Calculated properties

Q: What does r2SCAN on HSE06 geometries give for the (Li_Zn–V_Zn) defect complex in zincite (ZnO) (charge -2, spin 1/2, about C1 symmetry, nucleus: Zn with 4 O at 1.93 to 1.98 Å, 1.97 Å from the atom with the most spin)?
A: The CQ(⁶⁷Zn) is 7.26 MHz and the net spin within the atom's Voronoi cell is 0.015 electrons.